{"formula": "barium titanium oxide BaTiO₃", "sg": "R3̄", "experimental value": "BaTiO3 (tetragonal, P4mm): smallest direct gap = 3.05 eV (single crystal, 298 K, from k^2 extrapolation, optical absorption edge)", "xc": "HSE06", "calculated lowest direct bandgap [eV]": 5.288}
{"formula": "scandium nitride Sc₂N", "sg": "P3̄m1", "case": "on the lattice of Sc2O", "xc": "rMS-RPBEl", "density of states N(E) averaged over approximately EF ± 0.2 eV [states/eV per atom]": 0.873, "Fermi velocity averaged over the Fermi surface [10⁵ m/s]": 2.503}